cubic BaF2(111)/cubic NbN(100) interface by r²SCAN+rVV10 (remark: an idealized interface; this method failed its lab check) → high-frequency (clamped-ion) inverse interface capacitance 1.0 m²/F, extra SiO₂-equivalent thickness with electronic screening only 0.3 Å
hexagonal BaAgSb(10-10)/cubic ZnTe(110) interface by r²SCAN+rVV10 → interfacial work of separation 0.38 J/m2, minimum atom–atom distance between film and substrate 2.57 Å, interface dipole barrier -0.56 eV
cubic GeTe(100) on tetragonal MgF2(100) by r²SCAN+rVV10 with HSE06 band edges → valence band offset E_v(GeTe) − E_v(MgF2) 6.88 eV, conduction band offset E_c(GeTe) − E_c(MgF2) -2.47 eV
C2/m SrBi2O4(100) on R-3m RbSmO2(10-14) by r²SCAN+rVV10 → interfacial work of separation 0.46 J/m2, minimum atom–atom distance between film and substrate 2.64 Å, interface dipole barrier 0.47 eV
InSe(0001) (P-6m2) on cubic CaF2(111) by r²SCAN+rVV10 with HSE06 band edges → valence band offset E_v(InSe) − E_v(CaF2) 4.02 eV, conduction band offset E_c(InSe) − E_c(CaF2) -4.37 eV
In0.125Ga0.875N/GaN interface, (0001) orientation, at the in-plane lattice constant of In0.125Ga0.875N by HSE06 + spin-orbit coupling (remark: this method failed a lab check: barrier for holes) → valence band offset E_v(In0.125Ga0.875N) − E_v(GaN) 0.060 eV
Ni(001) on Si3N4(0001) (α-silicon nitride structure) by r²SCAN+rVV10 → interfacial distance 1.19 Å
cubic CoSi2(111)/tetragonal CuGaSe2(101) interface by r²SCAN+rVV10 (remark: this method failed a lab check: work of separation) → interfacial work of separation 1.25 J/m2
ReO3 in contact with Si(110) by r2SCAN meta-GGA → interface energy per unit area -3.99 J/m2
Pbcn CaNb2O6(010) on I4/mmm Ba2ZrS4(001) by r²SCAN+rVV10 → interfacial work of separation 0.97 J/m2, minimum atom–atom distance between film and substrate 2.57 Å, interface dipole barrier 1.41 eV
tetragonal W2B(001)/hexagonal MoSe2(0001) interface by r²SCAN+rVV10 → minimum atom–atom distance between film and substrate 2.53 Å, interface dipole barrier 0.53 eV
cubic PdAs2(100)/tetragonal NdSF(001) interface by r²SCAN+rVV10 (remark: this method failed a lab check: work of separation) → interfacial work of separation 0.53 J/m2
cubic TiW(111) [bcc (111)] contact to rhombohedral InGaZnO4(11-20) by r²SCAN+rVV10 with HSE06 band edges (remark: this method failed a lab check: a barrier's change between two metals on one substrate) → φ_Bn -0.09 eV, φ_Bp 3.08 eV
Fm-3m HfN(100) on Pmmm KAuO2(001) by r²SCAN+rVV10 (remark: this method failed a lab check: work of separation) → interfacial work of separation 0.22 J/m2
a-ZrO2/In3W interface by r2SCAN meta-GGA (remark: a learned potential made the glass) → work function of the separated electrode 4.035 eV, ideal work of separation with unrelaxed surfaces 0.564 J/m2
cubic RhSi(110) contact to cubic PtAs2(110) by r²SCAN+rVV10 with HSE06 band edges (remark: this method failed a lab check: a barrier's change between two metals on one substrate) → φ_Bn 0.24 eV
orthorhombic ZrSi(111)/rhombohedral ZnSnO3(11-20) interface by r²SCAN+rVV10 (remark: this method failed a lab check: work of separation) → interfacial work of separation 2.55 J/m2
monoclinic HfO2(111)/orthorhombic PbZrO3(100) interface by r²SCAN+rVV10 → interfacial work of separation 1.12 J/m2, minimum atom–atom distance between film and substrate 2.05 Å, interface dipole barrier 0.25 eV
VSn2 on c-BN(001) by r2SCAN meta-GGA → interface energy per unit area 4.36 J/m2
a-ZrO2/crystalline Re3Ni interface, interfacial oxygen 2 nm⁻² by r2SCAN meta-GGA (remark: a learned potential made the glass; this method failed its lab check) → effective metal work function 4.506 eV
tetragonal SrMoO4(001) on cubic LaN(100) by r²SCAN+rVV10 with HSE06 band edges → valence band offset E_v(SrMoO4) − E_v(LaN) -4.27 eV, conduction band offset E_c(SrMoO4) − E_c(LaN) 0.27 eV
monoclinic SrAl4O7(100)/tetragonal MgGeP2(001) interface by r²SCAN+rVV10 → interfacial work of separation 1.04 J/m2, minimum atom–atom distance between film and substrate 1.82 Å, interface dipole barrier -1.61 eV
monoclinic HfO2(111)/rhombohedral LaCuO2(01-12) interface by r²SCAN+rVV10 → interfacial work of separation 1.47 J/m2, minimum atom–atom distance between film and substrate 2.06 Å, interface dipole barrier 1.68 eV
rhombohedral Al2O3(01-12)/orthorhombic NiSi(001) interface by r²SCAN+rVV10 (remark: this method missed its lab check) → film's through-thickness static dielectric constant κ 9.90